Calculated properties

At the r2SCAN meta-GGA level, W (Im-3m) (in shear on (123) along [11-1], other stresses relaxed) shows a W–W distance for the most elongated W–W neighbor pair under 0% shear strain of 2.743 Å, a W–W distance for the most elongated W–W neighbor pair under 1.4% shear strain of 2.756 Å, a W–W distance for the most elongated W–W neighbor pair under 3.5% shear strain of 2.779 Å, a W–W distance for the most elongated W–W neighbor pair under 7% shear strain of 2.822 Å, a W–W distance for the most elongated W–W neighbor pair under 10.5% shear strain of 2.873 Å and a W–W distance for the most elongated W–W neighbor pair under 14% shear strain of 2.928 Å.